When BCl3 adsorbed on bare GaN(10-10) (coverage 1.01 per nm², intact) is calculated with r²SCAN+rVV10 (remark: not checked against measurements; at best metastable, as a reacted form is lower in r2SCAN+rVV10), the binding energy to the surface (negative if bound) is -0.65 eV. When a pair of neutral Al and In atoms in vacuum (lowest electronic state found, classical scattering by the repulsive part of the potential, by centre-of-mass energy) is calculated with scalar-relativistic r²SCAN (remark: not checked against measurements), the diffusion cross-section Q⁽¹⁾ at E = 100 eV is 3.78 Å², the diffusion cross-section Q⁽¹⁾ at E = 300 eV is 2.31 Å², the diffusion cross-section Q⁽¹⁾ at E = 1000 eV is 1.15 Å² and the diffusion cross-section Q⁽¹⁾ at E = 3000 eV is 0.550 Å². When Sb on Hf's site in HfZrO4 (Pc) (an ordered alloy, in its lowest form at each charge) is calculated with DD-r²SCAN (remark: not checked against measurements), the lowest of the three principal elastic dipole components, charge -1, Fermi level pinned to the VBM (positive = lattice dilation) is 11.9 eV, the middle of the three eigenvalues of the elastic dipole P, charge state q = -1, Fermi level pinned at the VBM, P > 0 for expansion is 12.5 eV and the maximum principal elastic dipole, charge -1, E_F − E_VBM = 0 (positive for expansion) is 16.7 eV. When the reactant-side complex (gas-phase ligand exchange, SiH(CH₃)₃ + BH₃ → SiH₂(CH₃)₂ + BH₂CH₃) (singlet) is calculated with ωB97M-V//ωB97X-D3(BJ) (remark: not checked against measurements), the H_rel (298 K, separated reactants as zero) is -60.3 kJ/mol. When the reaction MoOCl4(g) + 5 SiH3N(CH3)2(g) → MoSi2(s) + 5 CH3NCH2(g) + 2 SiCl2(g) + SiO(g) + 10 H2(g) is calculated with CCSD(T) with measured sublimation enthalpies and rev-vdW-DF2's formation energy of the solid, the ΔH(298 K) of reaction is 5.16 eV. We ran r2SCAN meta-GGA on the Σ33 (554)[1-10] CSL symmetric tilt grain boundary in Al (fcc) and found that its r_max of interstitial sites (site centre to nearest nucleus) is 2.31 Å. When gaseous Nb(CH3O)5 is calculated with ωB97X-D3(BJ), the dipole moment is 1.19 D. When a Ti_Si center in tetragonal WSi₂ (I4/mmm, no. 139) is calculated with DFT (PBEsol) (remark: not checked against measurements), the formation energy relative to the most stable Ti site in the extreme W-rich limit, where a native defect has zero formation energy is 0.00 eV, the formation energy relative to the most stable Ti site in the extreme Si-rich limit, where a native defect has zero formation energy is 5.56 eV and the formation energy relative to the most stable Ti site, at the midpoint of the chemical potential range is 1.62 eV. We ran PBE0-D3(BJ)//ωB97X-D3(BJ) on gaseous SiF2ClI (name: chlorodifluoroiodosilane) (remark: not checked against measurements) and found that its adiabatic electron affinity EA_ad is 1.09 eV and its vertical detachment energy of the anion is 2.81 eV. When the reaction [CHO2]* + Ru(tmm)(CO)3 → [CHO2]Ru(tmm)(CO)2* + CO (Ru(tmm)(CO)3 = tricarbonyl(trimethylenemethane)ruthenium) at a full inhibitor layer of HCOOH (bound by HCOOH + OH* → CHO2* + H2O; 1.4 per nm²) on methylated amorphous SiO₂ with 2.8 Si-CH₃/nm² and 1.4 OH/nm² (model of SiOCH) (1.45 nm² cell, gas at 10 Pa) is calculated with transition-state theory on r²SCAN+rVV10 (remark: not checked against measurements; an unconfirmed saddle; one patch of a glass that a learned potential made; the slab may have a lower form; with estimated vibrations), the log10(A / s⁻¹) for the reaction from the adsorbed state at 250 °C is 13.1 and the log10 of the first-order rate constant for reaction of the adsorbed species, in s⁻¹, at 250 °C is -5.7. When the aqueous reaction of H₃PO₄ with Si(OH)₃–NH₂ (a molecular model of silicon nitride) to cleave the Si–N linkage (4 further explicit waters, etchant at 1 mol/L, associative path) is calculated with ωB97M-V/SMD//B3LYP-D4 (remark: this method missed its lab check), the ΔE_el(separated reactants → reactant complex) is -76.5 kJ/mol, the electronic energy of transition state 1 (silicon–oxygen bond formation) referenced to the infinitely separated reactants is -71.3 kJ/mol, the electronic energy ΔE of the addition intermediate referenced to the free reactants is -110.6 kJ/mol, the ΔE(TS2, Si–N cleavage) relative to separated reactants is -73.7 kJ/mol and the electronic energy change from the isolated reactants to the product complex is -142.3 kJ/mol. We ran r²SCAN-D4/SMD//B3LYP-D4 on the breaking of the silicon–silicon bond in SiH₂(OH)-Si(SiH₃)₂GeH₃ (a molecular model of SiGe) by the HF₂⁻ ion in water (3 further explicit waters, etchant at 1 mol/L, associative path) (remark: this method missed its lab check; rough, as its top isn't a saddle) and found that its ΔG‡(25 °C, largest rise from reactants or any earlier minimum) is 78.3 kJ/mol and its log10(k_Eyring/s⁻¹) per bond at 25 °C with 1 mol/L etchant is -0.9.